DFT-LDA gives the (110) surface of Mg4Au5Al (space group P4/mmm) (9.2 Å film) a workfunction of 4.20 eV.